tetragonal Au4ScY in P4/mmm, tetragonal; r²SCAN; absorption of a small sphere in water (400 to 700 nm): 16 μm²/μm³; absorption of a small sphere in water (700 to 1350 nm): 6.0 μm²/μm³
trigonal PuScCsBr6 in P312, trigonal; r2SCAN+U; field gradient Vzz (Cs): -4.60 ×10²¹ V/m²; field gradient's asymmetry (Cs): 0.06; quadrupole coupling size (Cs): 0.381 MHz; highest NQR line (Cs): 0.082 MHz; field gradient Vzz (Sc): 1.92 ×10²¹ V/m²; field gradient's asymmetry (Sc): 0.57
TlSn2MoF8 in P-1; r2SCAN+U; sizes of spin moments (with spin-orbit coupling, Mo): 1.76 μB; net spin moment (with spin-orbit coupling): 3.00 μB per formula unit
SmAlGe in I41md; r²SCAN; nearest neighbours (Al–Ge): 2.42 Å; nearest neighbours (Sm–Ge): 3.21 Å